Q: What does r²SCAN+rVV10 give for CuHg2AlTe4 [Pmn21]?
A: The density ρ is 6.80 g cm⁻³, the E_compound − E_competing phases is 7 meV/atom and the E_coh per atom is 2.69 eV atom⁻¹.

Q: What does r²SCAN+U give for triclinic Hf2MoO6 [P-1]?
A: The density ρ is 9.06 g cm⁻³ and the E_compound − E_competing phases is 76 meV/atom.

Q: What does B3LYP give for GaSn15O32 [Fmmm]?
A: The density ρ is 6.67 g cm⁻³ and the E_compound − E_competing phases is 44 meV/atom.

Q: What does r2SCAN meta-GGA give for o-Zr3N4?
A: The density ρ is 6.29 g cm⁻³, the E_compound − E_competing phases is -27 meV/atom and the E_coh per atom is 6.97 eV atom⁻¹.
In the lab, Zr3N4 (phase not stated) shows a density of 5.9 g/cm³.

Q: What does r2SCAN meta-GGA give for tetragonal TbTiP [P4/nmm]?
A: The density ρ is 6.92 g cm⁻³, the E_compound − E_competing phases is 15 meV/atom and the DOS at EF is 0.55 per eV per atom.

Task: estimate the r2SCAN meta-GGA result for orthorhombic YFe2Al [Pmma].
Answer: density ρ 5.45 g cm⁻³, E_compound − E_competing phases 3 meV/atom, E_coh per atom 4.50 eV atom⁻¹ and DOS at EF 0.49 per eV per atom

Task: estimate the r2SCAN meta-GGA result for MnPd5 [Cmmm].
Answer: density ρ 10.92 g cm⁻³, E_coh per atom 4.22 eV atom⁻¹ and DOS at EF 0.713 per eV per atom

Task: estimate the r2SCAN meta-GGA result for orthorhombic ErNiSi3 [Cmmm].
Answer: density ρ 6.47 g cm⁻³, E_compound − E_competing phases -15 meV/atom and DOS at EF 0.24 per eV per atom